First-principles data

LaYCuZn [F-43m], on the lattice of LaYAgZn
functional: DFT-PBEsol
density of states within about 0.2 eV of the Fermi level: 1.008 states/eV per atom
mean Fermi velocity: 3.118 10⁵ m/s
Drude plasma energy (mean over directions): 3.772 eV
resistivity times mean free path, ρλ (mean over directions): 14.91 10⁻¹⁶ Ω m²

Sn3SiGe4 [Cm], at 1.5 GPa
functional: DFT (LDA)
density of states within about 0.2 eV of the Fermi level: 0.072 states/eV per atom

HfTiMoPt [P4mm, #99]
functional: hybrid DFT (HSE06)
density of states within about 0.2 eV of the Fermi level: 0.487 states/eV per atom
mean Fermi velocity: 4.992 10⁵ m/s

Ta2Al3Si [Fmmm, #69]
functional: DFT-PBEsol
density of states within about 0.2 eV of the Fermi level: 0.322 states/eV per atom

BaYB2O6 [R-3, #148]
functional: PBEsol+U
density of states within about 0.2 eV of the Fermi level: 0.851 states/eV per atom

Mo3B4 [Immm, #71], constrained to the Ta3B4 lattice
functional: DFT (LDA)
density of states within about 0.2 eV of the Fermi level: 0.518 states/eV per atom

LaCu2GeSi [I4mm, #107]
functional: AM05
density of states within about 0.2 eV of the Fermi level: 0.281 states/eV per atom

Sn4MgS5 [R-3m], on the lattice of Pb4MgS5
functional: optB86b-vdW
density of states within about 0.2 eV of the Fermi level: 0.023 states/eV per atom

Mg6SnAl [P4/mmm, #123]
functional: M06-SX
remark: doubtful: the k-mesh, or the interpolation on it, may be too coarse
density of states within about 0.2 eV of the Fermi level: 0.319 states/eV per atom

Zr3S3Se2Te [Cm, #8], ε_biax = -0.75% in the (001) plane
functional: DFT (LDA)
density of states within about 0.2 eV of the Fermi level: 0.135 states/eV per atom

EuB2 [I4/mmm, #139]
functional: PBEsol+U
remark: not the ground state
density of states within about 0.2 eV of the Fermi level: 0.844 states/eV per atom
mean Fermi velocity: 3.290 10⁵ m/s
spin polarisation near the Fermi level: 30.08 %
largest spin moment on one atom: 6.222 μB

TaNb3C4 [Pm-3m]
functional: hybrid DFT (HSE06)
density of states within about 0.2 eV of the Fermi level: 0.275 states/eV per atom

Mg2Sc2Ni [I4/mmm, #139], ε_biax = +2% in the (001) plane
functional: hybrid DFT (HSE06)
density of states within about 0.2 eV of the Fermi level: 0.397 states/eV per atom

Zr2PtPdAl2 [P-6m2, #187], constrained to the Zr2PtPdGa2 lattice
functional: mBEEF
density of states within about 0.2 eV of the Fermi level: 0.644 states/eV per atom

Mg4CuGa [I422]
functional: hybrid DFT (HSE06)
density of states within about 0.2 eV of the Fermi level: 0.356 states/eV per atom

PtZn2Si [P63/mmc, #194]
functional: DFT-PBEsol
density of states within about 0.2 eV of the Fermi level: 0.213 states/eV per atom
shear modulus (Hill average): 36.78 GPa
Young's modulus (Hill average): 101.9 GPa
elastic constant C11: 226.3 GPa
elastic constant C12: 182.9 GPa
elastic constant C13: 63.96 GPa

ZrNbTi2Si4 [Pm]
functional: optPBE-vdW
density of states within about 0.2 eV of the Fermi level: 0.490 states/eV per atom

WHfTaC3 [Imm2, #44]
functional: DFT-PBEsol
density of states within about 0.2 eV of the Fermi level: 0.329 states/eV per atom
shear modulus (Hill average): 215.9 GPa
Young's modulus (Hill average): 530.8 GPa
Drude plasma energy (mean over directions): 6.421 eV
resistivity times mean free path, ρλ (mean over directions): 8.906 10⁻¹⁶ Ω m²
Poisson's ratio (Hill average): 0.230

Ti4RuAg [P4/mmm, #123]
functional: r²SCAN+SOC
density of states within about 0.2 eV of the Fermi level: 0.525 states/eV per atom

Zr6CuP2 [P-62m, #189]
functional: hybrid DFT (HSE06)
density of states within about 0.2 eV of the Fermi level: 0.673 states/eV per atom

L12 NbZn3 [Pm-3m, #221]
functional: DFT (r2SCAN)
density of states within about 0.2 eV of the Fermi level: 0.332 states/eV per atom
mean Fermi velocity: 5.667 10⁵ m/s

Hf3CN2 [Immm, #71]
functional: HISS+SOC
density of states within about 0.2 eV of the Fermi level: 0.198 states/eV per atom

CaMg2Ag2 [I4/mmm, #139]
functional: SCAN
density of states within about 0.2 eV of the Fermi level: 0.458 states/eV per atom

Au2AgIn2Sn [P-4m2, #115]
functional: BEEF-vdW
density of states within about 0.2 eV of the Fermi level: 0.345 states/eV per atom